Computed values

crystal & case & theory & remark & result \\
\hline
an isolated pair of neutral Cl and Zr atoms & lowest electronic state found, relative to the separate atoms & scalar-relativistic LDA & not checked against measurements & interaction energy (0.25 Å apart) 7453.7 eV; interaction energy (0.3 Å apart) 4880.4 eV; interaction energy (0.35 Å apart) 3391.1 eV; interaction energy (0.4 Å apart) 2427.3 eV; interaction energy (0.45 Å apart) 1727.5 eV; interaction energy (0.5 Å apart) 1257.1 eV \\
single gas-phase pair of neutral Al and Zn atoms & lowest state found, referenced to the free atoms & scalar-relativistic ωB97M-V & not checked against measurements & interaction energy (0.2 Å apart) 7450.3 eV; interaction energy (0.25 Å apart) 4716.9 eV; interaction energy (0.3 Å apart) 3082.7 eV; interaction energy (0.35 Å apart) 2089.8 eV; interaction energy (0.4 Å apart) 1457.6 eV; interaction energy (0.45 Å apart) 1044.9 eV \\
single gas-phase pair of neutral Na and Cs atoms & lowest state found, referenced to the free atoms & scalar-relativistic MP2 & not checked against measurements & interaction energy (3.25 Å apart) -0.271 eV \\
an isolated pair of neutral B and Lu atoms & lowest electronic state found, relative to the separate atoms & scalar-relativistic PBE0 & not checked against measurements & interaction energy (1.6 Å apart) 1.772 eV; interaction energy (1.8 Å apart) -0.725 eV; interaction energy (2 Å apart) -1.998 eV \\
single gas-phase pair of neutral La and Ta atoms & lowest state found, referenced to the free atoms & scalar-relativistic Hartree-Fock & not checked against measurements & interaction energy (0.4 Å apart) 8667.6 eV; interaction energy (0.45 Å apart) 5984.1 eV; interaction energy (0.5 Å apart) 4279.9 eV; interaction energy (0.6 Å apart) 2348.1 eV; interaction energy (0.7 Å apart) 1346.3 eV; interaction energy (0.8 Å apart) 803.6 eV \\
single gas-phase pair of neutral K and Pb atoms & lowest state found, referenced to the free atoms & scalar-relativistic MP2 & not checked against measurements & interaction energy (0.4 Å apart) 4188.1 eV; interaction energy (0.45 Å apart) 2975.9 eV; interaction energy (0.6 Å apart) 1246.1 eV; interaction energy (0.7 Å apart) 738.1 eV; interaction energy (0.8 Å apart) 451.4 eV; interaction energy (0.9 Å apart) 287.8 eV \\
single gas-phase pair of neutral Ca and Lu atoms & lowest state found, referenced to the free atoms & scalar-relativistic r2SCAN & not checked against measurements & interaction energy (0.3 Å apart) 8145.7 eV; interaction energy (0.35 Å apart) 5422.4 eV; interaction energy (0.4 Å apart) 3724.8 eV; interaction energy (0.45 Å apart) 2596.8 eV; interaction energy (0.5 Å apart) 1848.3 eV; interaction energy (0.6 Å apart) 1006.7 eV \\
single gas-phase pair of neutral Ti and Sn atoms & lowest state found, referenced to the free atoms & scalar-relativistic PBE0 & not checked against measurements & interaction energy (1.2 Å apart) 71.52 eV; interaction energy (1.3 Å apart) 47.72 eV; interaction energy (1.4 Å apart) 31.74 eV; interaction energy (1.5 Å apart) 20.83 eV; interaction energy (1.6 Å apart) 13.60 eV; interaction energy (1.8 Å apart) 5.396 eV \\
single gas-phase pair of neutral V and Nb atoms & lowest state found, referenced to the free atoms & scalar-relativistic ωB97M-V & not checked against measurements & interaction energy (1.2 Å apart) 32.82 eV; interaction energy (1.3 Å apart) 17.55 eV; interaction energy (1.4 Å apart) 8.442 eV; interaction energy (1.5 Å apart) 3.360 eV; interaction energy (1.6 Å apart) 0.544 eV; interaction energy (1.8 Å apart) -1.316 eV \\
an isolated pair of neutral Sc and Ag atoms & lowest electronic state found, relative to the separate atoms & scalar-relativistic MP2 & not checked against measurements & interaction energy (0.3 Å apart) 6735.1 eV; interaction energy (0.35 Å apart) 4523.1 eV; interaction energy (0.4 Å apart) 3166.7 eV; interaction energy (0.45 Å apart) 2288.4 eV; interaction energy (0.5 Å apart) 1696.9 eV; interaction energy (0.6 Å apart) 979.0 eV \\
single gas-phase pair of neutral Ag and Lu atoms & lowest state found, referenced to the free atoms & scalar-relativistic CCSD(T) & not checked against measurements & interaction energy (0.45 Å apart) 5219.9 eV; interaction energy (0.9 Å apart) 381.1 eV; interaction energy (1 Å apart) 231.7 eV; interaction energy (1.1 Å apart) 144.7 eV; interaction energy (1.2 Å apart) 92.04 eV; interaction energy (1.3 Å apart) 59.19 eV \\
single gas-phase pair of neutral Sr and Lu atoms & lowest state found, referenced to the free atoms & scalar-relativistic ωB97M-V & not checked against measurements & interaction energy (0.35 Å apart) 9166.0 eV; interaction energy (0.4 Å apart) 6265.9 eV; interaction energy (0.45 Å apart) 4419.0 eV; interaction energy (0.5 Å apart) 3168.2 eV; interaction energy (0.6 Å apart) 1655.6 eV; interaction energy (0.7 Å apart) 931.3 eV \\
single gas-phase pair of neutral Ar and Ge atoms & lowest state found, referenced to the free atoms & scalar-relativistic r2SCAN & not checked against measurements & interaction energy (1.8 Å apart) 4.028 eV; interaction energy (2 Å apart) 1.775 eV; interaction energy (2.2 Å apart) 0.732 eV; interaction energy (2.4 Å apart) 0.257 eV; interaction energy (2.6 Å apart) 0.050 eV; interaction energy (2.8 Å apart) -0.030 eV \\
single gas-phase pair of neutral H and Os atoms & lowest state found, referenced to the free atoms & scalar-relativistic ωB97M-V & not checked against measurements; lacks spin-orbit coupling, which matters here & interaction energy (0.45 Å apart) 179.6 eV; interaction energy (0.5 Å apart) 131.4 eV; interaction energy (0.6 Å apart) 72.41 eV; interaction energy (0.7 Å apart) 40.87 eV; interaction energy (0.8 Å apart) 23.07 eV; interaction energy (0.9 Å apart) 12.54 eV \\
single gas-phase pair of neutral I and Ba atoms & lowest state found, referenced to the free atoms & scalar-relativistic Hartree-Fock & not checked against measurements & interaction energy (0.8 Å apart) 827.9 eV; interaction energy (0.9 Å apart) 539.1 eV; interaction energy (1 Å apart) 358.4 eV; interaction energy (1.1 Å apart) 246.5 eV; interaction energy (1.2 Å apart) 174.2 eV; interaction energy (1.3 Å apart) 125.1 eV \\
an isolated pair of neutral Xe and Pb atoms & lowest electronic state found, relative to the separate atoms & scalar-relativistic r2SCAN & not checked against measurements & interaction energy (0.9 Å apart) 614.4 eV; interaction energy (1 Å apart) 392.9 eV; interaction energy (1.1 Å apart) 255.7 eV \\
single gas-phase pair of neutral Rb and Sn atoms & lowest state found, referenced to the free atoms & scalar-relativistic Hartree-Fock & not checked against measurements & interaction energy (1.3 Å apart) 74.86 eV; interaction energy (1.4 Å apart) 53.04 eV; interaction energy (1.5 Å apart) 37.84 eV; interaction energy (1.6 Å apart) 27.18 eV; interaction energy (1.8 Å apart) 14.40 eV; interaction energy (2 Å apart) 7.943 eV \\
an isolated pair of neutral Ne and Al atoms & lowest electronic state found, relative to the separate atoms & scalar-relativistic LDA & not checked against measurements; the basis may hold a barely bound electron too tightly & interaction energy (0.125 Å apart) 6862.8 eV \\
single gas-phase pair of neutral Al and Ir atoms & lowest state found, referenced to the free atoms & scalar-relativistic CCSD(T) & not checked against measurements; lacks spin-orbit coupling, which matters here & interaction energy (0.9 Å apart) 181.6 eV; interaction energy (1 Å apart) 113.7 eV; interaction energy (1.1 Å apart) 71.39 eV; interaction energy (1.2 Å apart) 44.43 eV; interaction energy (1.3 Å apart) 27.30 eV; interaction energy (1.4 Å apart) 16.24 eV \\
single gas-phase pair of neutral Sn and Bi atoms & lowest state found, referenced to the free atoms & scalar-relativistic Hartree-Fock & not checked against measurements; lacks spin-orbit coupling, which matters here & interaction energy (1.2 Å apart) 155.6 eV; interaction energy (1.3 Å apart) 101.9 eV; interaction energy (1.4 Å apart) 67.45 eV; interaction energy (1.5 Å apart) 45.06 eV; interaction energy (1.6 Å apart) 30.23 eV; interaction energy (1.8 Å apart) 13.48 eV \\
an isolated pair of neutral Cl and V atoms & lowest electronic state found, relative to the separate atoms & scalar-relativistic PBE0 & not checked against measurements & interaction energy (0.2 Å apart) 7564.4 eV; interaction energy (0.25 Å apart) 4851.4 eV; interaction energy (0.3 Å apart) 3191.7 eV; interaction energy (0.35 Å apart) 2175.9 eV; interaction energy (0.4 Å apart) 1540.4 eV; interaction energy (0.45 Å apart) 1117.5 eV \\
an isolated pair of neutral Ca and Se atoms & lowest electronic state found, relative to the separate atoms & scalar-relativistic r2SCAN & not checked against measurements & interaction energy (1.2 Å apart) 51.49 eV; interaction energy (1.3 Å apart) 34.59 eV; interaction energy (1.4 Å apart) 23.07 eV; interaction energy (1.5 Å apart) 15.24 eV; interaction energy (1.6 Å apart) 9.420 eV; interaction energy (1.8 Å apart) 1.979 eV \\
single gas-phase pair of neutral O and Mg atoms & lowest state found, referenced to the free atoms & scalar-relativistic CCSD(T) & not checked against measurements & interaction energy (0.1 Å apart) 7349.4 eV; interaction energy (0.125 Å apart) 5157.5 eV; interaction energy (0.15 Å apart) 3806.5 eV; interaction energy (0.2 Å apart) 2303.6 eV; interaction energy (0.25 Å apart) 1509.2 eV; interaction energy (0.3 Å apart) 1022.3 eV \\
single gas-phase pair of neutral Ti and Rb atoms & lowest state found, referenced to the free atoms & scalar-relativistic r2SCAN & not checked against measurements & interaction energy (0.6 Å apart) 812.2 eV; interaction energy (0.7 Å apart) 501.5 eV; interaction energy (0.8 Å apart) 317.2 eV; interaction energy (0.9 Å apart) 202.0 eV \\
single gas-phase pair of neutral B and Rb atoms & lowest state found, referenced to the free atoms & scalar-relativistic LDA & not checked against measurements & interaction energy (0.4 Å apart) 806.0 eV; interaction energy (0.45 Å apart) 585.7 eV; interaction energy (0.5 Å apart) 435.7 eV; interaction energy (0.6 Å apart) 257.8 eV; interaction energy (0.7 Å apart) 162.7 eV; interaction energy (0.8 Å apart) 105.1 eV \\
single gas-phase pair of neutral B and Na atoms & lowest state found, referenced to the free atoms & scalar-relativistic LDA & not checked against measurements & interaction energy (0.05 Å apart) 11363.3 eV; interaction energy (0.07 Å apart) 7276.4 eV; interaction energy (0.1 Å apart) 4356.4 eV; interaction energy (0.125 Å apart) 3065.4 eV; interaction energy (0.15 Å apart) 2253.3 eV; interaction energy (0.2 Å apart) 1339.9 eV \\
an isolated pair of neutral Sr and Ru atoms & lowest electronic state found, relative to the separate atoms & scalar-relativistic CCSD(T) & not checked against measurements & interaction energy (1.6 Å apart) 8.595 eV; interaction energy (1.8 Å apart) 2.077 eV; interaction energy (2 Å apart) 0.066 eV \\
single gas-phase pair of neutral Ni and In atoms & lowest state found, referenced to the free atoms & scalar-relativistic LDA & not checked against measurements & interaction energy (2.2 Å apart) -2.864 eV \\
single gas-phase pair of neutral Kr and Bi atoms & lowest state found, referenced to the free atoms & scalar-relativistic CCSD(T) & not checked against measurements; lacks spin-orbit coupling, which matters here & interaction energy (3 Å apart) 0.614 eV; interaction energy (3.25 Å apart) 0.285 eV; interaction energy (3.5 Å apart) 0.122 eV; interaction energy (3.75 Å apart) 0.044 eV \\
an isolated pair of neutral He and Pb atoms & lowest electronic state found, relative to the separate atoms & scalar-relativistic LDA & not checked against measurements & interaction energy (0.1 Å apart) 9940.1 eV; interaction energy (0.125 Å apart) 6761.9 eV; interaction energy (0.15 Å apart) 4805.7 eV; interaction energy (0.2 Å apart) 2676.6 eV; interaction energy (0.25 Å apart) 1658.8 eV; interaction energy (0.3 Å apart) 1103.0 eV \\
single gas-phase pair of neutral Al and Ta atoms & lowest state found, referenced to the free atoms & scalar-relativistic LDA & not checked against measurements; lacks spin-orbit coupling, which matters here & interaction energy (0.9 Å apart) 172.2 eV; interaction energy (1 Å apart) 111.6 eV; interaction energy (1.1 Å apart) 71.34 eV; interaction energy (1.2 Å apart) 45.73 eV; interaction energy (1.3 Å apart) 29.47 eV; interaction energy (1.4 Å apart) 18.89 eV \\
single gas-phase pair of neutral Ga and Kr atoms & lowest state found, referenced to the free atoms & scalar-relativistic ωB97M-V & not checked against measurements & interaction energy (3.25 Å apart) -0.002 eV \\